substrate-free film of 10 cation planes cut parallel to (110) from a halite-type MgO crystal (Fm-3m), (2×2) cell, 1 H2O(ads)/50 Å² on each side
functional: r2SCAN on r2SCAN+rVV10 geometries
remark: not checked against measurements
energy relative to the bulk rock salt (Fm-3m) phase and free H2O at 0 K: 260.5 meV per cation